HSE06 on r2SCAN+rVV10 geometries run on a free-standing (001) film of 6 cation layers cut from tetragonal (P42/nmc) ZrO2, indexed on a 3.6 × 3.6 × 5.2 Å cell, with 1 NH3 taken up on each face per 26 Å² cell (remark: not checked against measurements; the film left that phase as it relaxed, and what it became depends on the search; the bare film is only metastable) finished: ΔE per adsorbed NH3 with respect to the clean film (negative when adsorption is favored) = -1.275 eV
LDA on r2SCAN+rVV10 geometries run on free-standing (001) slab of tetragonal (P42/nmc) HfO2 with 6 cation layers, each surface loses 1 O per 25 Å² cell and gains 2 Cl per O lost, hkl referred to a 3.6 × 3.6 × 5.2 Å cell (remark: not checked against measurements; the bare film is only metastable; it may have no barrier to the lower form; only metastable) finished: ΔE per O → 2 Cl exchange vs. the bare slab (HCl in, H2O out, negative if favorable) = -0.787 eV
r2SCAN on r2SCAN+rVV10 geometries run on unsupported (0001) nanosheet of 6 cation layers taken from the wurtzite polymorph of ZnO (P6_3mc), (2×2) cell, Cl⁻(ads) on the + face, H⁺(ads) on the − face, 4 of each per 36 Å² (remark: not checked against measurements; includes the effect of the field from its faces' net charge; the bare film is only metastable) finished: E(products) − E(reactants) per pair of charges put on the faces when the bare slab takes up HCl = -1.503 eV
HSE06 on r2SCAN+rVV10 geometries run on free-standing (001) slab of tetragonal (P42/nmc) Hf0.5Zr0.5O2 with 6 cation layers, orientation given in the axes of a 3.6 × 3.6 × 5.2 Å cell, Hf planes alternating with Zr planes, 1 HCl per surface, in-plane cell area 26 Å² (remark: not checked against measurements; the film left that phase as it relaxed, and what it became depends on the search; the bare film is only metastable) finished: ΔE per adsorbed HCl with respect to the clean film (negative when adsorption is favored) = -1.909 eV